Computed values

3C-silicon carbide in #216, Mo atom occupying a Si lattice site, total magnetic moment 1 μB for q = +1 and 2 μB for q = 0
functional: HSE06
remark: such values missed their lab check
0 K emission peak width (FWHM) for capture of a CBM electron by the +1 charge state: 0.40 eV
free-to-bound emission linewidth at 0 K (hole capture in charge state 0): 0.40 eV

monoclinic hafnia, H interstitial defect adjacent to a W atom occupying a Hf lattice site, total spin moment of 2 μB in the -1 charge state and 1 μB in the -2 charge state, with a metastable structure in the -1 charge state
functional: HISS
remark: the host also self-traps holes; such values missed their lab check
free-to-bound emission linewidth at 0 K (hole capture in charge state -2): 0.52 eV